Calculated properties

compound & method & result \\
\hline
hBN with C on B(-1,0) B(1,1) N(-1,-1) N(0,0) at (−1, −1)% strain & ΔSCF with r²SCAN (spin-purified singlet) & zero-phonon transition energy 3.312 eV \\
3C-SiC:OV⁰ (back atom: C) at ε = (−0.6, −0.6, −2)% & r²SCAN & zero-phonon transition energy 1.364 eV; Huang–Rhys parameter S 1.45; excited-state radiative lifetime 22.7 ns \\
OV⁰ in 3C-SiC with cap Sn at (+0.1, +0.1, +2)% strain & ΔSCF r²SCAN & zero-phonon transition energy 1.154 eV \\